Crystal; Space group; Functional; Remark; Result
Pd(111) on SnO2(101) (rutile structure); -; r2SCAN+rVV10; this method failed a lab check: a work of adhesion's change between two substrates; "interface separation energy 1.72 J/m²; interfacial work of adhesion (bounded above by 2γ of the metal) 1.72 J/m²; angle of contact 95.2 degrees"
Cr (100) on a tetragonal GeO₂ (100) substrate; -; r2SCAN+rVV10 with HSE06 band edges; this method failed a lab check: a barrier's change between two metals on one substrate; "Schottky barrier height for electrons -0.309 eV; Schottky barrier height for holes 4.06 eV"
β-Ga2O3/β-In0.5Ga1.5O3 on β-AlIn0.5Ga0.5O3(010); -; a dielectric-dependent hybrid + spin-orbit coupling; -; "conduction band discontinuity ΔE_c (positive if higher in the second layer) -0.440 eV; calculated E_g(first layer) 4.93 eV; calculated E_g(second layer) 4.45 eV"
NbY electrode on HfO₂; -; r2SCAN; "a learned potential made the glass; this method failed a lab check: effective work function on HfO₂"; effective work function of the metal on the dielectric 3.29 eV
Be₃Ni electrode on SiO₂; -; r2SCAN; a learned potential made the glass; "effective work function of the metal on the dielectric 3.95 eV; vacuum WF of the gate electrode with the dielectric removed 4.30 eV; work of adhesion W_ad for rigid separation 1.61 J/m²"
Hf3GeO8; I-42m; r2SCAN; -; heat of formation -3.3 eV atom⁻¹
Pm-3n Mo3Ga(110) on R-3c AlF3(10-14), fit 2; -; r2SCAN+rVV10; -; "shortest nearest-neighbor distance across the interface 2.22 Å; interface dipole (ID) -2.48 eV"
P63/mmc Ru(0001) on Pnma BaBr2(001); -; r2SCAN+rVV10; this method failed a lab check: work of separation; work of separation per unit area 0.739 J/m²
Hf₂S (0001)/VFeSb (110); -; r2SCAN+rVV10; this method failed a lab check: work of separation; work of separation per unit area 4.02 J/m²
Pd₁₃Te₃ (111)/Ru (0001); -; r2SCAN+rVV10; -; "work of separation per unit area 3.92 J/m²; shortest nearest-neighbor distance across the interface 2.64 Å; V_CPD -0.421 eV"
Pnnm FeP2(010) on Cm ScAl3N4(010) [wurtzite (11-20)], fit 2; -; r2SCAN+rVV10 with HSE06 band edges; -; "valence band discontinuity ΔE_v (positive if higher in the film) 1.76 eV; conduction band discontinuity ΔE_c (positive if higher in the film) -1.66 eV"
ReZr electrode on Al₂O₃; -; r2SCAN; a learned potential made the glass; "vacuum WF of the gate electrode with the dielectric removed 3.26 eV; work of adhesion W_ad for rigid separation 3.13 J/m²"
P42/mbc PdSe(100) on R-3m RbErO2(0001); -; r2SCAN+rVV10; -; "work of separation per unit area 0.506 J/m²; shortest nearest-neighbor distance across the interface 3.33 Å; interface dipole (ID) 3.86 eV"
KTaO₃ (100)/InP (100) interface, lattice match 2; -; r2SCAN+rVV10 with HSE06 band edges; -; "valence band discontinuity ΔE_v (positive if higher in the film) -1.17 eV; conduction band discontinuity ΔE_c (positive if higher in the film) 0.877 eV"
ScHf₅N₆; C2/m, monoclinic; r2SCAN; -; mean atomic volume 12 Å³/atom
CaV electrode on ZrO₂; -; r2SCAN; a learned potential made the glass; "vacuum WF of the gate electrode with the dielectric removed 2.98 eV; work of adhesion W_ad for rigid separation 3.32 J/m²"
Zr2TaC2; C2/c; r2SCAN; -; "theoretical density 8.71 g/cc; energy above the lowest-energy combination of other phases 48 meV atom⁻¹; cohesive energy per atom 7.73 eV atom⁻¹; electronic density of states at the Fermi level N(E_F) 0.32 per eV per atom"
Ag₃Sn (001)/ZrN (100); -; r2SCAN+rVV10; -; "work of separation per unit area 1.53 J/m²; shortest nearest-neighbor distance across the interface 2.82 Å; V_CPD 2.26 eV"
CoAl (111) on a hexagonal CdS (101̄0) substrate, lattice match 2; -; r2SCAN+rVV10 with HSE06 band edges; this method failed a lab check: a barrier's change between two metals on one substrate; "Schottky barrier height for electrons 0.0788 eV; Schottky barrier height for holes 2.11 eV"
Ba₂TiO₄ (101̄)/LiB₃O₅ (100); -; r2SCAN+rVV10; -; "work of separation per unit area 1.34 J/m²; shortest nearest-neighbor distance across the interface 1.42 Å; interface dipole (ID) -1.65 eV"
β-Al0.5In0.5GaO3/β-Ga2O3 on β-Al0.5In0.5GaO3(010); -; a dielectric-dependent hybrid + spin-orbit coupling; -; "conduction band discontinuity ΔE_c (positive if higher in the second layer) -0.0196 eV; calculated E_g(first layer) 4.68 eV; calculated E_g(second layer) 4.80 eV"
WC (101̄0) on a MgH₂ (100) substrate; -; r2SCAN+rVV10 with HSE06 band edges; this method failed a lab check: a barrier's change between two metals on one substrate; "Schottky barrier height for electrons 0.887 eV; Schottky barrier height for holes 3.99 eV"
junction between ZnₓCd₁₋ₓSe (x = 0.4375) and ZnₓMg₁₋ₓSe (x = 0.0625), pseudomorphic on InP(001); -; HSE06 + spin-orbit coupling; -; "conduction band discontinuity ΔE_c (positive if higher in the second layer) 0.934 eV; valence band discontinuity ΔE_v (positive if higher in the first layer) 0.780 eV; calculated E_g(first layer) 1.68 eV; calculated E_g(second layer) 3.40 eV"
junction between Si₁₋ₓGeₓ (x = 0.71875) and Ge, pseudomorphic on Ge(001); -; HSE06 + spin-orbit coupling; -; "conduction band discontinuity ΔE_c (positive if higher in the second layer) 0.113 eV; valence band discontinuity ΔE_v (positive if higher in the first layer) -0.172 eV; calculated E_g(first layer) 0.774 eV; calculated E_g(second layer) 0.716 eV"
TiSi₂ (021) [Cmcm]/CaI₂ (0001); -; r2SCAN+rVV10; this method failed a lab check: work of separation; work of separation per unit area 0.224 J/m²
CaCrO₄ (100)/Sr₃SiO₅ (101) interface; -; r2SCAN+rVV10 with HSE06 band edges; -; "valence band discontinuity ΔE_v (positive if higher in the film) -1.79 eV; conduction band discontinuity ΔE_c (positive if higher in the film) -3.84 eV"
Ir (110)/CuAlS₂ (110); -; r2SCAN+rVV10; -; "shortest nearest-neighbor distance across the interface 2.25 Å; interface dipole (ID) 0.398 eV"
YAs contact to SiGe (001); -; r2SCAN with HSE06 band edges; this method failed a lab check: a barrier's change between two nitrides or other such compounds on Si or Ge; "Schottky barrier height for electrons 0.459 eV; Schottky barrier height for holes 0.575 eV"
Ca₃GeO (121)/AgSbF₆ (110) interface; -; r2SCAN+rVV10 with HSE06 band edges; -; "valence band discontinuity ΔE_v (positive if higher in the film) 3.31 eV; conduction band discontinuity ΔE_c (positive if higher in the film) 0.580 eV"
MgI₂ (0001)/FeP₂ (010); -; r2SCAN+rVV10; -; "work of separation per unit area 0.227 J/m²; shortest nearest-neighbor distance across the interface 3.67 Å; interface dipole (ID) -0.237 eV"
In (101)/rhombohedral GeTe (112̄0); -; r2SCAN+rVV10; -; "shortest nearest-neighbor distance across the interface 2.74 Å; interface dipole (ID) -0.634 eV"
InN (101̄0)/CaPtF₆ (011̄2) interface; -; r2SCAN+rVV10 with HSE06 band edges; -; "valence band discontinuity ΔE_v (positive if higher in the film) 2.42 eV; conduction band discontinuity ΔE_c (positive if higher in the film) -1.55 eV"